Calculated properties

When the initial uptake of tetrakis(ethylmethylamido)hafnium after the inhibitor aniline (100 Pa; a full layer wherever it stays) on clean tungsten (110) versus OH-terminated amorphous SiO2 (4.1 OH/nm²) (precursor at 10 Pa) is calculated with transition-state theory on rev-vdW-DF2//r2SCAN+rVV10 (no better than guessing on published processes) (remark: this method missed its lab check on sticking probabilities; first steps on ideal surfaces, not a film's selectivity; one patch of a glass that a learned potential made; the slab has a lower form; this approach missed its lab check on selectivity; uptake on SiO2 may be too high; uptake on W(110) is rough), the log10 of the uptake rate on W(110) over that on SiO2 (150 °C) is -4.4, the log10 of the uptake rate on W(110) over that on SiO2 (250 °C) is -5.7 and the log10 of the uptake rate on W(110) over that on SiO2 (350 °C) is -6.6.